First-principles data

| formula | symmetry | theory | shear modulus (Hill average) [GPa] | Young's modulus (Hill average) [GPa] | highest zone-centre vibration of the computed cell [cm⁻¹] | energy of mixing from KAlS2 and KAlSe2 in the C2/c structure [meV/atom] | Poisson's ratio (Hill average) | longitudinal speed of sound in a polycrystal [km/s] |
|---|---|---|---|---|---|---|---|---|
| KAlSeS | C2, monoclinic | PET-OMat-S (machine-learned potential) | 7.53 | 19.18 | 482.3 | 4.037 | 0.274 | 3.129 |